First-principles data

Q: What does r2SCAN meta-GGA give for an O atom (bonded to 1 In and 3 Ga; 3.00 Å from the defect) at an O vacancy (charge 0; the missing O was bonded to 3 Ga; nearest metals Ga at 1.5 Å, Ga at 1.6 Å, Ga at 2.2 Å, Ga at 3.5 Å and Ga at 3.9 Å) in a-InGaO (In:Ga = 1:5) (remark: such values missed their lab check; a learned potential made the glass)?
A: The quadrupole coupling C_Q of ¹⁷O is -2.97 MHz and the field-gradient asymmetry η is 0.84.

Task: estimate the GGA-PBEsol result for a substitutional Nb impurity at the Co site in CoSi (cobalt monosilicide) in P213 (remark: it's magnetic in only some functionals).
Answer: local magnetic moment of the Nb defect atom along the cell's 0.00 μB

Q: What does PBEsol on rescaled r2SCAN geometries give for a free-standing 0.77 nm diameter [110] nanowire of TaP in I41md (14 atoms per repeat, as Ta7P7) (remark: not checked against measurements; partly reconstructed from the ideal cut)?
A: The excess energy over the bulk crystal (0 K) is 1.051 eV/atom and the excess energy per nominal surface area (0 K) is 2.09 J/m².

Task: estimate the one-shot HSE06 on r2SCAN+rVV10 orbitals and geometries result for a free-standing (112) film of 8 cation layers cut from tetragonal (P42/nmc) ZrO2 (indexed on a 3.6 × 3.6 × 5.2 Å cell, with 1 × (O replaced by 2 Cl) on each face per 37 Å² cell) (remark: not checked against measurements).
Answer: energy of the crystal that it was cut from relative to the bulk monoclinic (P21/c) phase 96.6 meV per cation

Q: What does HSE06 (partly with r2SCAN force constants) + T-matrix and Boltzmann transport give for a substitutional Ca impurity at the C site in 3C-carborundum (1×10²⁰ defects per cm³ in the +3 charge state, 1 unpaired spin each, Ca displaced from the lattice site, without phonon-carrier scattering) (remark: the same calculation in r2SCAN missed its lab check on dopants that give free carriers; the defect's scattering is probably a little low; leaves out scattering by the defect's spin or reorientation; from a small supercell, whose images affect the defect strongly)?
A: The mean phonon-defect scattering rate (2 THz) is 4.8 ns⁻¹, the mean phonon-defect scattering rate (3 THz) is 74 ns⁻¹, the mean phonon-defect scattering rate (4 THz) is 31 ns⁻¹, the mean phonon-defect scattering rate (6 THz) is 150 ns⁻¹, the mean phonon-defect scattering rate (8 THz) is 200 ns⁻¹ and the mean phonon-defect scattering rate (12 THz) is 200 ns⁻¹.

Q: What does RPBE ΔSCF on r2SCAN+rVV10 geometries give for a surface Ti atom (bonded to 6 Si, and to N of the adsorbate; 0.1 Å below the adsorbate-free surface's top heavy atom) beside reacted NO (split into N (on Si and Ti) and O (on Si and Ti)) on bare C54-phase TiSi2(001) (surface coverage 0.64 nm⁻²) (remark: its lab check passed, but had no case like this; the thin slab distorts; the surface is metastable, as it has a lower form; its calibration, in a metal, may not carry over; other products may be lower)?
A: The core-level Ti 2p3/2 binding energy (from the Fermi level, calibrated to one measured line) is 453.91 eV.

Task: estimate the rev-vdW-DF2 result for a C5H5 adsorbate layer on the molybdenum (111) surface (simulation cell of 1.2 nm² in the surface plane).
Answer: work function (3.3 per nm²) 3.60 eV, mean Bader charge per adsorbate (3.3 per nm²) -0.90 e, work function (4.2 per nm²) 3.68 eV and mean Bader charge per adsorbate (4.2 per nm²) -0.68 e

Task: estimate the PBEsol on r2SCAN geometries result for a substitutional Mg impurity at the Al site in Al3Sc (scandium trialuminide) in Pm-3m (remark: not checked against measurements).
Answer: solution energy (against bulk Mg and bulk Al) 0.50 eV

Q: What does r2SCAN+rVV10 give for MoO2Cl2 adsorbed on a full inhibitor layer of hexamethyldisilazane (bound by SiMe3(NHSiMe3) → Si2C6H18N* + ½ H2; 1.7 per nm²), less one molecule per cell, on clean TiN(100) (lateral cell area: 1.78 nm²) (remark: its electronic state is in doubt)?
A: The shortest distance from the molecule's Mo to the surface's N is 2.04 Å, the shortest distance from the molecule's O to the surface's Ti is 1.92 Å, the height of the precursor's Mo above the undisturbed layer's top heavy atom is -3.1 Å and the net Bader charge of the adsorbed molecule is -1.67 e.

Task: estimate the r2SCAN+rVV10 result for the midpoint geometry between the AbA-BcB and AbA-CaC stacking orders of R-type bilayer MoS2 (at 8 GPa vertical pressure, sites listed from the bottom up, capitals for anions) (remark: not checked against measurements).
Answer: energy (enthalpy) relative to AbA BcB stacking 55.60 meV per unit cell and interlayer spacing between the facing atomic planes 2.686 Å

Q: What does r2SCAN + Boltzmann transport with a constant mean free path give for gamma-titanium monohydride in P42/mmc (relaxed using the r2SCAN functional) (remark: not checked against measurements; the lattice has imaginary phonons at 295 K in one or more functionals)?
A: The transverse orbital magnetoresistance Δρ/ρ (averaged over three axes, with field times mean free path at 100 T nm) is 1.3 %, the transverse orbital magnetoresistance Δρ/ρ (averaged over three axes, with field times mean free path at 1000 T nm) is 44 %, the longitudinal orbital magnetoresistance Δρ/ρ (averaged over three axes, with field times mean free path at 100 T nm) is 0.19 % and the longitudinal orbital magnetoresistance Δρ/ρ (averaged over three axes, with field times mean free path at 1000 T nm) is 6.1 %.

Q: What does RPBE give for an isolated Ru adatom on Ru(0001) with 0.25 ML of Cr substituted into the surface layer (remark: the same calculation in r2SCAN+rVV10 missed its lab check on metal adatoms; functionals disagree on its spin; the added element's arrangement is assumed)?
A: The adsorption energy from the free atom (negative if bound) is -5.035 eV.

Q: What does one-shot HSE06 on r2SCAN+rVV10 orbitals and geometries give for a free-standing (100) film of 6 cation layers cut from polar orthorhombic (Pca21) Hf0.5Zr0.5O2 (polar axis c, Hf and Zr in alternate planes, 1×2 cell, bare, doped with 1 Si for Hf per 51 Å² cell, dopants in the second cation layer at the face with the lower vacuum level before doping) (remark: not checked against measurements; the doped film is only metastable; the k-mesh can miss a band edge)?
A: The ionisation energy (face with the higher vacuum level before doping) is 8.36 eV, the ionisation energy (face with the lower vacuum level before doping) is 8.24 eV, the electron affinity (face with the higher vacuum level before doping) is 3.12 eV, the electron affinity (face with the lower vacuum level before doping) is 3.00 eV and the calculated band gap (counting any surface states) is 5.24 eV.

Q: What does r2SCAN on r2SCAN+rVV10 geometries give for a surface Ti atom (bonded to 5 O, and to Cl of the adsorbate; 1.4 Å below the adsorbate-free surface's top heavy atom; one of 3 alike) beside the adsorbed product of the step HfCl4 → HfCl3* + Cl* on TiO2(110) (rutile, clean surface) (surface coverage 0.87 nm⁻²) (remark: the product may have lower forms)?
A: The Bader charge of Ti (ground state) is 2.30 e and the range of the initial-state Ti 2p3/2 shifts over the like atoms (highest less lowest) is 0.09 eV.

Task: estimate the TASK result for oxygen vacancy near the a-SiO2/a-InGaZnO4 interface (within a-InGaZnO4, 4.3 Å beyond interface 2, first shell of 4 Zn) (remark: one site in one model; shallow levels aren't counted; a nearby site is lower; a lower state of another sort isn't counted; includes a wider rearrangement of the stack; a lower structure may be missing).
Answer: stable charge with the Fermi level at the VBM of amorphous InGaZnO4 2 e and stable charge with the Fermi level at the CBM of amorphous InGaZnO4 0.00 e

Q: What does HSE06 hybrid DFT give for a substitutional Sc impurity at the Al site in CuAu-ordered Ga0.5Al0.5As (chemically ordered alloy)?
A: The distance from the Sc atom to its nearest neighbour, As (charge 0) is 2.59 Å and the displacement of the Sc atom from the lattice site (charge 0) is 0.02 Å.

Task: estimate the optB88-vdW//rev-vdW-DF2 result for AlHF2* on Ir(111) (remark: the same calculation in rev-vdW-DF2 missed its lab check on binding energies; a bond is so stretched that an adsorbate may be little more than its pieces).
Answer: harmonic free energy of adsorption at 10 Pa (200 °C) -1.26 eV, harmonic free energy of adsorption at 10 Pa (300 °C) -1.02 eV and harmonic free energy of adsorption at 10 Pa (400 °C) -0.77 eV

Q: What does ωB97M-V//ωB97X-D3(BJ) give for the gas-phase ion-pair formation e⁻ + Cr(CO)6 → Cr(CO)5⁻ + CO⁺ + e⁻ (remark: not checked against measurements)?
A: The thermochemical threshold energy at 0 K is 13.97 eV.

Q: What does optB88-vdW//rev-vdW-DF2 give for the dissociation of adsorbed Al(CH2CHCH2)I into adsorbed Al(CH2CHCH2) and I on the Al/Co-terminated CoAl(110) surface (remark: the same calculation in rev-vdW-DF2 missed its lab check)?
A: The activation barrier from the adsorbed reactant is 0.09 eV.

Task: estimate the r2SCAN meta-GGA result for a Ga atom (bonded to 4 O; 2.48 Å from the defect) at interstitial H (charge -1; as a hydroxyl; nearest metals Ga at 2.5 Å, Zn at 2.7 Å, In at 2.7 Å, Zn at 3.1 Å and In at 3.2 Å) in amorphous In-Ga-Zn oxide (In:Ga:Zn = 4:1:1) (remark: not checked against measurements; a learned potential made the glass; it may ionize in a larger cell; metals trap two of the electrons, and in HSE06 such forms are almost never as stable as charge +1; without the cell's charged background, about 0.2 eV higher per unit of positive charge; with the core hole its sign may differ).
Answer: initial-state Ga 1s binding-energy shift (relative to its element's mean in the defect-free film) 0.16 eV and initial-state Ga 1s binding-energy shift (relative to the same atom without the defect) 0.40 eV

Task: estimate the r2SCAN+rVV10 result for a free-standing (101) slab of tetragonal (P42/nmc) Hf0.5Zr0.5O2 with 5 cation layers (hkl relative to a 3.6 Å × 3.6 Å × 5.2 Å cell, alternating Hf and Zr cation planes, each surface covered with 1 H2O per 45 Å² cell) (remark: not checked against measurements; sensitive to the arrangement of H; the k-mesh can miss a band edge).
Answer: electron affinity (from the bulk band edge, face with the higher vacuum level) 2.43 eV and electron affinity (from the bulk band edge, face with the lower vacuum level) 2.38 eV

Task: estimate the B2GP-PLYP-D3(BJ)//ωB97X-D3(BJ) result for gaseous GaCl(NMe2) (name: chloro(dimethylamido)gallium) (remark: not checked against measurements).
Answer: vertical ionization energy 8.47 eV, adiabatic ionization energy 7.18 eV, vertical electron affinity 1.65 eV, adiabatic electron affinity 2.30 eV and anion vertical detachment energy 2.85 eV

Task: estimate the LAK with a full core hole on r2SCAN geometries result for an O atom (neighbours Ga at 1.82 Å (which has 5 O), In at 2.03 Å (6 O), Zn at 2.25 Å (5 O)) in amorphous InGaZnO4 (defect-free, quenched sample 5, 1 eV broadening, energy scale calibrated to ZnO's measured peak) (remark: such values missed their lab check; a learned potential made the glass).
Answer: onset of the O K-edge absorption (where the cross-section reaches 0.25 Mb) 531.41 eV, centroid of the O K-edge absorption (over 528 to 548 eV) 538.52 eV, peak energy of the O K-edge absorption (1st of 2 peaks) 534.0 eV and peak energy of the O K-edge absorption (2nd of 2 peaks) 539.0 eV

Q: What does DD-r2SCAN give for a substitutional Ag impurity at the Ge site in rutile germanium oxide in P42/mnm (lowest-energy configuration for each charge state) (remark: the supercell may bias an open shell's anisotropy; not checked against measurements)?
A: The lowest principal value of the elastic dipole (positive if it expands the crystal) (charge -1, Fermi level at the valence band top) is 11.5 eV, the middle principal value of the elastic dipole (positive if it expands the crystal) (charge -1, Fermi level at the valence band top) is 18.9 eV and the highest principal value of the elastic dipole (positive if it expands the crystal) (charge -1, Fermi level at the valence band top) is 21.9 eV.